DFT results

Q: What does r2SCAN on HSE06 geometries give for a lutetium substitutional on hafnium in baddeleyite-type HfO2 (charge +1, spin 1, about C1 symmetry, nucleus: O with 3 Hf at 2.04 to 2.17 Å, 2.72 Å from the atom with the most spin) (remark: a lower, rearranged state exists; in a test radical the isotropic part was over 25% off the all-electron value)?
A: The ¹⁷O Fermi contact term is -8.45 MHz and the electron–nuclear dipolar coupling constant T for ¹⁷O (A∥ = A_iso + 2T) is -7.37 MHz.